DFT results

crystal  space group  functional  resistivity times mean free path along worst axis [×10⁻¹⁶ Ω m²]
Y4PSe3  I4/mmm, tetragonal  r2SCAN  37.0